DFT results

We ran r2SCAN+rVV10 on F on Se's site in rock-salt PbSe [Fm-3m] and found that its net atomic charge of F from Bader analysis, defect charge state +1 is -0.82 e.